Calculated properties

PBE run on Cd2Mn2SeTe3 (P3m1), +0.5% uniaxial strain along [1-100] finished: mean lateral strain ε_lat = -0.182 %
PBEsol run on Li1 Nb1 S3 (R3̄), +1.5% uniaxial strain along [1-100] finished: mean lateral strain ε_lat = -0.398 %